DFT results

At the PW6B95-D3(BJ)//ωB97X-D3(BJ) level, the reactant complex of the gas-phase abstraction Pt(CH3)2(cod) + OH → Pt(cyclo[CH2CH2CHCHCH2CHCHCH])(CH3)2 + H2O (doublet; cod: 1,5-cyclooctadiene) (remark: not checked against measurements) shows an enthalpy at 298 K relative to the separated reactants of -80.9 kJ/mol. At the PBE0-D3(BJ)//ωB97X-D3(BJ) level, the intermediate complex on the reactant side of the transition state for the gas-phase insertion MoF5 + SiCl2 → Mo(SiCl2F)F4 (doublet spin state) (remark: not checked against measurements) shows an enthalpy at 298 K relative to the separated reactants of -90.0 kJ/mol.